Within r2SCAN, t-zirconia (uniaxial [001] strain of +3%, laterally clamped) is found to have a computed Eg of 4.74 eV. Measurements on unstrained ZrO2 (tetragonal, P42/nmc) find a band gap of 5.8 eV.
Within PBE, ordered SnHf0.5Ti0.5O3 [Fm-3m, No. 225] (using the Pb2HfTiO6 cell parameters) is found to have a computed Eg of 1.83 eV.
Within PBEsol, Ba2N2Zn [I4/mmm, No. 139] (ε_biax = -1% in the (100) plane) is found to have a computed Eg of 0.35 eV.
Bi2SnTe4 [I-4m2, No. 119] was studied in AM05, where its computed Eg equals 0.00 eV.
NbSTe [R3m] was studied in r2SCAN, where its computed Eg equals 0.00 eV.
hexagonal cadmium sulfide (under 2 GPa pressure) was studied in rev-vdW-DF2, where its computed Eg equals 1.01 eV. Experiment gives CdS (hexagonal, P63mc) at ambient pressure a band gap of 2.42 eV.
10H-zinc sulfide (ε_biax = +1.5% in the (0001) plane) was studied in HSE06@PBE, where its computed Eg equals 3.23 eV. In the lab, unstrained ZnS (zinc blende, F-43m) shows a band gap of 3.7 eV.
B3InN4 [Pmm2, No. 25] was studied in r2SCAN, where its computed Eg equals 0.00 eV.